Simulation summary

Task: estimate the PET-OMat-S (machine-learned potential) result for Al₄Cu₂Fe [R3m, #160] (R3m order with 75% unlike pairs).
Answer: transverse speed of sound in a polycrystal 3.355 km/s and elastic Debye temperature 462.3 K

Task: estimate the LDA result for tetragonal perovskite strontium hafnium oxide (+1.5% uniaxial strain along [110], other dimensions held) (remark: doubtful).
Answer: hole mass (harmonic mean over directions) 2.401 m_e

Q: What does r²SCAN give for ZnPb₆STe₆ [R3m, #160]?
A: The volume is 32.3 Å³/atom.

Q: What does HSE12 give for Au2CuPbTe4 [I-42m]?
A: The calculated band gap is 0.00 eV.

Task: estimate the PBEsol result for Cs2H2SSe [P-1] (P-1 order with 100% unlike pairs).
Answer: density 3.388 g/cm³, mean distance to the nearest neighbour 2.008 Å, lattice constant a 7.260 Å, lattice constant b 7.285 Å and lattice constant c 7.795 Å

Task: estimate the HSE06 result for HgCu₂GeTe₄ [Ama2, #40].
Answer: calculated band gap 0.00 eV

Task: estimate the r²SCAN result for Ca2LaPt2PdGe3 [Amm2].
Answer: formation energy -0.88 eV/atom

Q: What does HSE06 give for Fe₂SrBaO₆ [P4/mmm, #123]?
A: The calculated band gap is 0.00 eV.

Task: estimate the HSE06 result for chromium sesquioxide (Cr₂O₃) [Immm, #71] (spins up-up-down).
Answer: net magnetic moment 0.40 μB/atom

Q: What does r²SCAN give for Ni2Pd5 [C2/m]?
A: The mean distance from the Ni site to its 12 nearest neighbours is 2.683 Å.

Task: estimate the PBEsol result for PdHf₅ [Cmmm, #65] (-0.5% uniaxial strain along [100]).
Answer: volume 19.9 Å³/atom

Q: What does PET-OMat-S (machine-learned potential) give for Li₂NaCs₂Br₅ [P1̄, #2]?
A: The bulk modulus is 8 GPa.

Q: What does MACE-MPA-0 (machine-learned potential) give for scandium digermanate (Sc₂Ge₂O₇) [P4₃2₁2, #96]?
A: The volume is 11.9 Å³/atom.

Task: estimate the PBEsol result for Al₂Ga₂Sc₃N₇ [R3m, #160] (-1.2% uniaxial strain along [11-20]).
Answer: volume 9.8 Å³/atom

Q: What does PBEsol give for GeSi5 [P2/c] (remark: doubtful)?
A: The mean electron effective mass is 0.28 m_e.

Task: estimate the PBEsol result for Sn₄CdSe₅ [I4/mmm, #139].
Answer: lattice constant a 4.179 Å, lattice constant c 29.31 Å, density 6.370 g/cm³ and mean distance to the nearest neighbour 2.858 Å

Task: estimate the OFR2 result for Ru₃Ta [I4/mmm, #139] (on the lattice of TaAl3).
Answer: density of states within about 0.2 eV of the Fermi level 1.241 states/eV per atom and mean Fermi velocity 3.640 10⁵ m/s

Task: estimate the r²SCAN result for PbGe₁₃Si₂ [P3m1, #156].
Answer: calculated band gap 0.00 eV

Task: estimate the r²SCAN result for Mg2Sb2O7 [C2/m].
Answer: hole mass (harmonic mean over directions) 4.217 m_e, shear modulus (Hill average) 40.53 GPa, Young's modulus (Hill average) 106.7 GPa, Poisson's ratio (Hill average) 0.317 and longitudinal speed of sound in a polycrystal 5.809 km/s

Q: What does r²SCAN give for Mg₄LiBa₃ [P4/mmm, #123]?
A: The density is 2.930 g/cm³, the mean distance to the nearest neighbour is 3.526 Å, the lattice constant a is 4.066 Å, the lattice constant c is 17.69 Å and the mean distance from the Li site to its 8 nearest neighbours is 3.272 Å.

Q: What does HSE06 give for PtLi₃NaO₄ [P1, #1] (Cm order with 38% unlike pairs) (remark: doubtful: it includes the strain energy of another functional's geometry)?
A: The energy relative to the Cm order with 58% unlike pairs is 6.040 meV/atom.

Q: What does PBEsol give for strontium tungsten oxide (SrWO₄) [I4₁/amd, #141] (on the lattice of BaWO4)?
A: The calculated smallest direct gap is 4.478 eV.

Task: estimate the WC result for W₂MoC [Cmcm, #63] (remark: doubtful: it includes the strain energy of another functional's geometry).
Answer: formation energy 0.10 eV/atom

Q: What does PET-OMat-S (machine-learned potential) give for PbTi₃ [Pm3̄m, #221] (remark: without LO-TO splitting)?
A: The highest zone-center phonon frequency is 234 cm-1.

Task: estimate the r²SCAN result for Hg₄Cd₂Se₃S₃ [P1, #1].
Answer: lattice constant a 7.401 Å, lattice constant b 7.401 Å, lattice constant c 7.409 Å, density 6.817 g/cm³, mean distance to the nearest neighbour 2.583 Å and shortest distance from Se to its first shell of neighbours 2.646 Å

Q: What does PBEsol give for Pd₂NpSi₂ [I4/mmm, #139]?
A: The volume is 16.4 Å³/atom.

Q: What does PET-OMat-S (machine-learned potential) give for Zn₂Co₂Ce₃ [C2/m, #12]?
A: The volume is 20.8 Å³/atom.

Q: What does vdW-DF-C09 give for Lu₄NO₃ [Pm3̄m, #221]?
A: The volume is 12.7 Å³/atom.

Q: What does HSE06 give for Al₂BAs₃ [Imm2, #44] (+1.5% shear strain between [001] and [100])?
A: The calculated band gap is 1.41 eV.

Task: estimate the optB88-vdW result for As₂SeTe₂ [R3̄m, #166].
Answer: lowest optical phonon at the zone centre (negative if imaginary) 51.15 cm⁻¹

Task: estimate the HSE06 result for Sn₂NiMgO₆ [R3, #146].
Answer: calculated band gap 3.55 eV

Task: estimate the PBEsol result for In₃Al₉N₂ [P3̄m1, #164] (on the lattice of Sc9In3N2).
Answer: density of states within about 0.4 eV of the Fermi level 0.366 states/eV per atom